Simulation summary

LDA gives a freestanding sheet of YTeCl (remark: doubtful) an E_vac − E_CBM of 4.61 eV.

TM gives a freestanding sheet of ordered Hf₀.₇₅Ti₀.₂₅S₂ (both in-plane lattice constants changed by +3%) an E_vac − E_CBM of 5.51 eV.

revTPSS gives a freestanding sheet of AgAs₂BiSe₆ (remark: doubtful) an E_vac − E_CBM of 4.84 eV.

PBEsol gives a freestanding sheet of Ge₃TeSeS₄ (in the Sn₃TeSeS₄ lattice) (remark: doubtful) an E_vac − E_CBM of 5.80 eV.

HSE06@PBE gives a freestanding sheet of ordered In₀.₅Ga₀.₅S₀.₅Se₀.₅ an E_vac − E_CBM of 3.38 eV.

revTPSS gives a freestanding sheet of AgSb₂BiSe₆ (remark: doubtful) an E_vac − E_CBM of 4.76 eV.

PBEsol predicts that a freestanding sheet of B₂NSb (both in-plane lattice constants changed by +1.5%) has an E_vac − E_CBM of 4.43 eV.

SCAN gives a freestanding sheet of ordered W₀.₅Mo₀.₅O₃ (remark: doubtful) an E_vac − E_CBM of 7.55 eV.